DFT results

With HSE06 ΔSCF on r2SCAN+rVV10 geometries, we obtain for a surface O atom (bonded to H and 2 Zn; accepting an H bond from O; 0.2 Å above the adsorbate-free surface's top heavy atom) beside the adsorbed product of the step O-H* + InMe2(dmp) → O-InMe(dmp)* + CH4 (dmp = 3-dimethylaminopropyl) on hydroxylated (0001) surface of wurtzite ZnO with 5.6 bridging OH groups per nm² (surface coverage 0.92 nm⁻²) (remark: its lab check passed, but had no case like this; the slab has an unscreened polarization field; the slab's own field lowers the top's lines by roughly 0.2 eV against the substrate's; the product may have lower forms) an O 1s BE (vs. E_vac of the adsorbate-free surface, one-point calibration to experiment) of 534.39 eV and a ΔE_B(O 1s) relative to the substrate line of 1.28 eV. With PBEsol ΔSCF on r2SCAN+rVV10 geometries, we obtain for an O atom (in ClMoO2; bonded to Mo) of reacted MoO2Cl2 (split into ClMoO2 (on O and Y) and Cl (on Y)) on (111) facet of Y2O3 in the bixbyite structure, hydroxylated to 3.1 bridging OH per nm² (surface coverage 0.52 nm⁻²) (remark: its lab check passed, but had no case like this; other products may be lower) an O 1s BE (vs. E_vac of the adsorbate-free surface, one-point calibration to experiment) of 534.75 eV and a ΔE_B(O 1s) relative to the substrate line of 1.60 eV. Calculations on a surface O atom (bonded to 2 Sn, and to Zn of the adsorbate; 0.7 Å below the adsorbate-free surface's top heavy atom) beside the adsorbed product of the step O-ZnEt* + H2O → O-Zn(OH)* + C2H6 (earlier: ZnEt2 binds at O-H and loses Et as C2H6) on hydroxylated rutile SnO2(110) slab, 4.7 terminal OH and 4.7 μ-OH per nm² (surface coverage 0.78 nm⁻²) with PBEsol ΔSCF on r2SCAN+rVV10 geometries (remark: its lab check passed, but had no case like this; the product may have lower forms) yield an O 1s BE (vs. E_vac of the adsorbate-free surface, one-point calibration to experiment) of 536.14 eV and a ΔE_B(O 1s) relative to the substrate line of 0.20 eV. With r2SCAN ΔSCF on r2SCAN+rVV10 geometries, we obtain for a surface O atom (bonded to 2 Al, and to In of the adsorbate; level with the adsorbate-free surface's top heavy atom; one of 2 alike) beside the adsorbed product of the step O-H* + O-InMe2* → (O)2InMe* + CH4 (earlier: InMe3 binds at O-H and loses Me as CH4) on hydroxylated α-Al2O3(0001), with 15.3 bridging OH per nm² (coverage 0.73 per nm²) (remark: its lab check passed, but had no case like this; the product may have lower forms) an O 1s BE (vs. E_vac of the adsorbate-free surface, one-point calibration to experiment) of 533.59 eV, a ΔE_B(O 1s) relative to the substrate line of -0.65 eV, an O 1s core-level shift excluding final-state screening, relative to the same line of the substrate of -0.68 eV and a final-state term of ΔE_B(O 1s) relative to the substrate peak of 0.03 eV. Calculations on an O atom (bonded to H and C, and to Si of the surface; donating an H bond to N) of intact adsorbed MeOH on amorphous Si3N4 terminated with 4.3 F and 4.3 NH per nm² (surface coverage 0.86 nm⁻²) with HSE06 ΔSCF on r2SCAN+rVV10 geometries (remark: its lab check passed, but had no case like this; one small patch, and a learned potential made the glass; the surface is metastable, as it has a lower form) yield an O 1s BE (vs. E_vac of the adsorbate-free surface, one-point calibration to experiment) of 538.93 eV. With r2SCAN ΔSCF on r2SCAN+rVV10 geometries, we obtain for a surface O atom (bonded to H and Si, and to Ni of the adsorbate; 0.3 Å below the adsorbate-free surface's top heavy atom) beside the adsorbed product of the step O-Ni(C5H5)* + H2S → O-Ni(SH)* + CpH (earlier: NiCp2 binds at O-H and loses Cp as CpH) on α-cristobalite SiO2(101) with 4.9 single silanols per nm² (coverage 0.61 per nm²) (remark: its lab check passed, but had no case like this; the product may have lower forms) an O 1s BE (vs. E_vac of the adsorbate-free surface, one-point calibration to experiment) of 539.81 eV, a ΔE_B(O 1s) relative to the substrate line of 1.84 eV, an O 1s core-level shift excluding final-state screening, relative to the same line of the substrate of 1.66 eV and a final-state term of ΔE_B(O 1s) relative to the substrate peak of 0.18 eV. Calculations on a surface O atom (bonded to 2 Hf, and to Al of the adsorbate; 0.1 Å above the adsorbate-free surface's top heavy atom) beside intact adsorbed AlMe2Cl on HfO2(001) (monoclinic, clean surface) (surface coverage 0.95 nm⁻²) with HSE06 ΔSCF on r2SCAN+rVV10 geometries (remark: its lab check passed, but had no case like this; the surface is metastable, as it has a lower form; a bond of the surface opens) yield an O 1s BE (vs. E_vac of the adsorbate-free surface, one-point calibration to experiment) of 536.10 eV and a ΔE_B(O 1s) relative to the substrate line of 0.06 eV. With HSE06 ΔSCF on r2SCAN+rVV10 geometries, we obtain for a surface O atom (bonded to H and Al, and to Ga of the adsorbate; donating an H bond to O; level with the adsorbate-free surface's top heavy atom) beside intact adsorbed GaMe3 on AlN(10-10) with one OH on each surface Al atom and one H on each surface N atom (surface coverage 1.08 nm⁻²) (remark: its lab check passed, but had no case like this; the surface is metastable, as it has a lower form) an O 1s BE (vs. E_vac of the adsorbate-free surface, one-point calibration to experiment) of 536.53 eV. With r2SCAN ΔSCF on r2SCAN+rVV10 geometries, we obtain for a surface O atom (bonded to 2 Ti, and to Hf of the adsorbate; 1.3 Å below the adsorbate-free surface's top heavy atom; one of 2 alike) beside intact adsorbed HfBr4 on hydroxylated (001) surface of anatase TiO2 with 4.7 terminal OH groups per nm² (surface coverage 0.78 nm⁻²) (remark: its lab check passed, but had no case like this; the real surface's full reconstruction is left out) an O 1s BE (vs. E_vac of the adsorbate-free surface, one-point calibration to experiment) of 535.45 eV, a ΔE_B(O 1s) relative to the substrate line of -0.20 eV, an O 1s core-level shift excluding final-state screening, relative to the same line of the substrate of -0.42 eV and a final-state term of ΔE_B(O 1s) relative to the substrate peak of 0.22 eV. Calculations on a surface O atom (bonded to 2 Ta, and to Ti of the adsorbate; 2.9 Å below the adsorbate-free surface's top heavy atom) beside the adsorbed product of the step O-Ti(NMe2)3* + H2O → O-Ti(NMe2)2(OH)* + HNMe2 (earlier: Ti(NMe2)4 binds at O-H and loses NMe2 as HNMe2) on a-Ta2O5 with OH coverage of 4.7 nm⁻² (surface coverage 0.79 nm⁻²) with r2SCAN ΔSCF on r2SCAN+rVV10 geometries (remark: its lab check passed, but had no case like this; one small patch, and a learned potential made the glass; the surface is metastable, as it has a lower form; the product may have lower forms) yield an O 1s BE (vs. E_vac of the adsorbate-free surface, one-point calibration to experiment) of 535.15 eV, a ΔE_B(O 1s) relative to the substrate line of -0.09 eV, an O 1s core-level shift excluding final-state screening, relative to the same line of the substrate of -0.05 eV and a final-state term of ΔE_B(O 1s) relative to the substrate peak of -0.04 eV. With PBEsol ΔSCF on r2SCAN+rVV10 geometries, we obtain for an O atom (bonded to C; O-C 1.17 Å; one of 2 alike) of intact adsorbed Mo(CO)6 on bare Pd(111) surface (surface coverage 0.95 nm⁻²) (remark: its lab check passed, but had no case like this; at best metastable, as a reacted form is lower) an O 1s binding energy (referenced to the Fermi level, calibrated to one measured line) of 531.36 eV. With r2SCAN ΔSCF on r2SCAN+rVV10 geometries, we obtain for a surface O atom (bonded to H and 3 In; donating an H bond to O; 0.9 Å below the adsorbate-free surface's top heavy atom) beside reacted acetylacetone (enol) (split into C5H7O2 (on In) and H (on O)) on fluorinated bixbyite In2O3(111) surface (3.4 bridging F/nm²) (surface coverage 0.56 nm⁻²) (remark: its lab check passed, but had no case like this; other products may be lower) an O 1s BE (vs. E_vac of the adsorbate-free surface, one-point calibration to experiment) of 537.53 eV, a ΔE_B(O 1s) relative to the substrate line of 2.14 eV, an O 1s core-level shift excluding final-state screening, relative to the same line of the substrate of 1.26 eV and a final-state term of ΔE_B(O 1s) relative to the substrate peak of 0.88 eV.